{"compound": "rutile stannic oxide", "system": "palladium at the tin position (Pd(Sn)), charge +1, spin 1/2, about C2v symmetry, nucleus: Sn with 6 O at 2.02 to 2.27 Å, 2.27 Å from the atom with the most spin, mean of 2 alike", "method": "HSE06", "remark": "the isotropic part lacks core polarization", "Fermi contact term of the ¹¹⁹Sn hyperfine interaction [MHz]": 67.0, "¹¹⁹Sn dipolar hyperfine coupling T (A∥ = a_iso + 2T) [MHz]": 4.18}